MnOs6Ga (space group P-6m2, no. 187)
functional: MACE-MPA-0 (machine-learned potential)
modulus of rigidity (Hill average): 133.0 GPa
Young's modulus (Voigt–Reuss–Hill average): 349.8 GPa
elastic constant C11: 508.8 GPa
elastic constant C12: 225.1 GPa
elastic constant C13: 206.7 GPa
elastic constant C33: 549.6 GPa

dicobalt nitride (space group Pbcn, no. 60)
functional: SevenNet-l3i5 (machine-learned potential)
modulus of rigidity (Hill average): 38.77 GPa
Young's modulus (Voigt–Reuss–Hill average): 110.1 GPa
Poisson's ratio (Voigt–Reuss–Hill average): 0.420
longitudinal sound speed in the polycrystalline material: 5.935 km/s
transverse wave speed cT in a polycrystalline solid: 2.208 km/s
θD from elastic constants: 356.3 K

K2MgBr2Cl2 (space group I4/mmm)
functional: PET-MAD-S 1.6 (machine-learned potential)
modulus of rigidity (Hill average): 12.73 GPa
Young's modulus (Voigt–Reuss–Hill average): 32.31 GPa
elastic constant C11: 47.72 GPa
elastic constant C12: 13.05 GPa
elastic constant C13: 12.26 GPa
elastic constant C33: 40.20 GPa

Zr2Rh4NiIr (space group Cmmm)
functional: MACE-MPA-0 (machine-learned potential)
modulus of rigidity (Hill average): 105.8 GPa
Young's modulus (Voigt–Reuss–Hill average): 271.4 GPa
Poisson's ratio (Voigt–Reuss–Hill average): 0.283
longitudinal sound speed in the polycrystalline material: 5.535 km/s
transverse wave speed cT in a polycrystalline solid: 3.046 km/s
θD from elastic constants: 406.4 K

Ag3Ni3Al (space group R3m)
functional: SevenNet-l3i5 (machine-learned potential)
modulus of rigidity (Hill average): 26.55 GPa
Young's modulus (Voigt–Reuss–Hill average): 73.35 GPa
elastic constant C11: 143.4 GPa
elastic constant C12: 80.98 GPa
elastic constant C13: 74.88 GPa
elastic constant C33: 180.2 GPa

V3WSi2C6 (space group P3m1, no. 156)
functional: MACE-MPA-0 (machine-learned potential)
modulus of rigidity (Hill average): 61.29 GPa
Young's modulus (Voigt–Reuss–Hill average): 165.0 GPa
elastic constant C11: 278.0 GPa
elastic constant C12: 120.0 GPa
elastic constant C13: 134.1 GPa
elastic constant C33: 277.5 GPa

lithium metaplumbate (space group Cmc21, no. 36)
functional: MACE-MPA-0 (machine-learned potential)
modulus of rigidity (Hill average): 29.21 GPa
Young's modulus (Voigt–Reuss–Hill average): 75.44 GPa
Poisson's ratio (Voigt–Reuss–Hill average): 0.291
longitudinal sound speed in the polycrystalline material: 4.160 km/s
transverse wave speed cT in a polycrystalline solid: 2.257 km/s
θD from elastic constants: 319.0 K

WZrSiGe3 (space group C2, no. 5)
functional: PET-OMat-S (machine-learned potential)
modulus of rigidity (Hill average): 94.03 GPa
Young's modulus (Voigt–Reuss–Hill average): 229.5 GPa
Poisson's ratio (Voigt–Reuss–Hill average): 0.220
longitudinal sound speed in the polycrystalline material: 5.451 km/s
transverse wave speed cT in a polycrystalline solid: 3.265 km/s
θD from elastic constants: 423.8 K

CrFe5Tl2 (space group I4/mmm, no. 139)
functional: PET-OMat-S (machine-learned potential)
modulus of rigidity (Hill average): 34.45 GPa
Young's modulus (Voigt–Reuss–Hill average): 91.86 GPa
elastic constant C11: 157.1 GPa
elastic constant C12: 34.79 GPa
elastic constant C13: 75.75 GPa
elastic constant C33: 143.0 GPa

Sc6Bi2SbS3 (space group C2/m)
functional: PET-OMat-S (machine-learned potential)
modulus of rigidity (Hill average): 39.20 GPa
Young's modulus (Voigt–Reuss–Hill average): 100.1 GPa
Poisson's ratio (Voigt–Reuss–Hill average): 0.277
longitudinal sound speed in the polycrystalline material: 4.712 km/s
transverse wave speed cT in a polycrystalline solid: 2.617 km/s
θD from elastic constants: 310.2 K

Ag3TeSe4 (space group C2/m, no. 12)
functional: PET-OMAD-S (machine-learned potential)
modulus of rigidity (Hill average): 18.05 GPa
Young's modulus (Voigt–Reuss–Hill average): 49.18 GPa
maximum zone-centre vibrational frequency of the computational cell: 179.5 cm-1
energy relative to the C2/m ordering with 42% unlike pairs: -0.355 meV/atom
Poisson's ratio (Voigt–Reuss–Hill average): 0.362
longitudinal sound speed in the polycrystalline material: 3.356 km/s

TiNbAlC (space group P-6m2)
functional: SevenNet-0 (machine-learned potential)
modulus of rigidity (Hill average): 56.25 GPa
Young's modulus (Voigt–Reuss–Hill average): 149.5 GPa
maximum zone-centre vibrational frequency of the computational cell: 615.5 cm-1
energy relative to the P-3m1 ordering with 0% unlike pairs: -0.063 meV/atom
Poisson's ratio (Voigt–Reuss–Hill average): 0.329
longitudinal sound speed in the polycrystalline material: 6.523 km/s

Sr2ScInTe4 (space group P2/m, no. 10)
functional: r²SCAN
modulus of rigidity (Hill average): 22.84 GPa
Young's modulus (Voigt–Reuss–Hill average): 56.50 GPa
Poisson's ratio (Voigt–Reuss–Hill average): 0.237
longitudinal sound speed in the polycrystalline material: 3.576 km/s
transverse wave speed cT in a polycrystalline solid: 2.100 km/s
θD from elastic constants: 214.2 K

ZrTiC2 (space group P-3m1, no. 164)
functional: PET-OMat-S (machine-learned potential)
modulus of rigidity (Hill average): 163.1 GPa
Young's modulus (Voigt–Reuss–Hill average): 394.3 GPa
elastic constant C11: 446.6 GPa
elastic constant C12: 118.1 GPa
elastic constant C13: 118.9 GPa
elastic constant C33: 427.5 GPa

ZrW2VC4 (space group C2/m, no. 12)
functional: MACE-MPA-0 (machine-learned potential)
modulus of rigidity (Hill average): 152.5 GPa
Young's modulus (Voigt–Reuss–Hill average): 392.2 GPa
Poisson's ratio (Voigt–Reuss–Hill average): 0.286
longitudinal sound speed in the polycrystalline material: 6.855 km/s
transverse wave speed cT in a polycrystalline solid: 3.755 km/s
θD from elastic constants: 565.6 K

Ca2GeO4 (space group Ama2)
functional: rigid-ion Morse (force field)
modulus of rigidity (Hill average): 32.45 GPa
Young's modulus (Voigt–Reuss–Hill average): 85.30 GPa
Poisson's ratio (Voigt–Reuss–Hill average): 0.314
longitudinal sound speed in the polycrystalline material: 5.633 km/s
transverse wave speed cT in a polycrystalline solid: 2.931 km/s
θD from elastic constants: 409.0 K